Simulation summary

* Rb2PdH4 (space group P42/mnm), (100) surface, 8.7 Å film: HSE film thickness t from the outermost nuclear positions 7.804 Å, minimum atomic pair distance r_min 1.634 Å
* SrLa4Se5 (space group I4/mmm): r²SCAN lattice constant a 4.328 Å, lattice parameter c 30.75 Å, theoretical density 5.984 g/cc, avg. NN distance rNN 3.045 Å, minimum atomic pair distance r_min 3.030 Å
* Sc2CrC2 (space group C2/m), (001) surface, 22.0 Å film: vdW-DF3-opt1 workfunction 3.54 eV
* Ni6SiS2 (space group I4mm), (100) surface, 3.5 Å film: GGA-PBEsol surface formation energy 1.51 J/m2